When ordered Sb2Te0.75S2.25 (space group Pm) is calculated with PET-OMat-S+D3(BJ) (machine-learned potential), the highest zone-centre vibration of the computed cell is 312.3 cm⁻¹ and the energy of mixing from Sb2S3 and Sb2Te3 in the Pnma structure is 23.82 meV/atom.